{"compound": "Pt on GaSb(001)", "method": "r2SCAN with HSE06 band edges", "remark": "this method failed a lab check: a barrier's change between two contacts on one III–V crystal; this method failed a lab check: a barrier's change between two nitrides or other such compounds on Si or Ge", "Φ_Bn [eV]": 0.45, "Φ_Bp [eV]": 0.09}
{"compound": "tin contact to 6H-SiC(0001)", "method": "r2SCAN with HSE06 band edges", "remark": "this method failed its lab check", "Φ_Bn [eV]": 0.88, "Φ_Bp [eV]": 2.03}
{"compound": "Pmmn Cu3Ge(100) on Fm-3m K2Se(111)", "method": "r2SCAN+rVV10 with HSE06 band edges", "remark": "this method failed a lab check: a barrier's change between two metals on one substrate", "Φ_Bn [eV]": 1.90, "Φ_Bp [eV]": 1.06}
{"compound": "the interface of PtGe2(100) on Ge(001)", "method": "DFT (r2SCAN)", "remark": "an idealized interface; this method failed its lab check", "electron Schottky barrier height [eV]": 0.48, "valence-band Schottky barrier [eV]": -0.13}
{"compound": "TiC(111)/4H-SiC(0001̄) interface", "method": "DFT (r2SCAN)", "remark": "the cell has a built-in field; an idealized interface; this method failed its lab check on Si and Ge", "electron Schottky barrier height [eV]": 0.42, "valence-band Schottky barrier [eV]": 2.18}
{"compound": "boron arsenide (110) [F4̄3m] covered by MgAu(110) [Pm3̄m]", "method": "r2SCAN+rVV10 with HSE06 band edges", "remark": "this method failed a lab check: a barrier's change between two metals on one substrate", "Φ_Bn [eV]": 1.50, "Φ_Bp [eV]": 0.25}
{"compound": "1L-PdSe₂ contacted by platinum ditelluride", "method": "r2SCAN+rVV10 with HSE06 band edges", "remark": "this method failed a lab check: a barrier's change between two contacts, against spectra", "Φ_Bn [eV]": 0.764, "Φ_Bp [eV]": 1.481}
{"compound": "I4/mcm Cr5B3(001) on Fm-3m MgSe(100)", "method": "r2SCAN+rVV10 with HSE06 band edges", "remark": "this method failed a lab check: a barrier's change between two metals on one substrate", "Φ_Bn [eV]": 0.02, "Φ_Bp [eV]": 2.51}
{"compound": "tantalum monoboride contact to c-BN(110)", "method": "r2SCAN with HSE06 band edges", "remark": "this method failed its lab check", "Φ_Bn [eV]": 3.16, "Φ_Bp [eV]": 2.62}
{"compound": "calcium contact to AlGaN₂(0001̄)", "method": "r2SCAN with HSE06 band edges", "remark": "this method failed its lab check", "Φ_Bn [eV]": 1.66, "Φ_Bp [eV]": 2.53}
{"compound": "titanium monosilicide contact to silicon(111), with interfacial S", "method": "r2SCAN with HSE06 band edges", "remark": "this method failed its lab check", "Φ_Bn [eV]": 0.41, "Φ_Bp [eV]": 0.71}
{"compound": "WNi₄ contact to gallium antimonide (001)", "method": "r2SCAN with HSE06 band edges", "remark": "this method failed its lab check", "Φ_Bn [eV]": 0.46, "Φ_Bp [eV]": 0.07}
{"compound": "NiSi₂(001) contact to Si(001) with aluminum substituted for silicon at the interface", "system": "1.69×10¹⁴/cm²", "method": "DFT (r2SCAN)", "remark": "an idealized interface; this method failed its lab check", "electron Schottky barrier height [eV]": 0.28, "valence-band Schottky barrier [eV]": 0.50}
{"compound": "germanium monosulfide (100) [Pnma] covered by NbPd₃(112) [I4/mmm]", "method": "r2SCAN+rVV10 with HSE06 band edges", "remark": "this method failed a lab check: a barrier's change between two metals on one substrate", "Φ_Bn [eV]": 0.62, "Φ_Bp [eV]": 1.07}
{"compound": "amorphous Si₀.₈Sr₀.₂O₁.₃₁N₀.₃₃/gallium nitride gate stack", "method": "r2SCAN with hybrid band edges", "remark": "a learned potential made the glass; this method failed a lab check: barrier for electrons", "electron barrier height [eV]": 2.956}
{"compound": "dizirconium silicide contact to gallium arsenide (001)", "method": "r2SCAN with HSE06 band edges", "remark": "this method failed its lab check", "Φ_Bn [eV]": 0.41, "Φ_Bp [eV]": 0.81}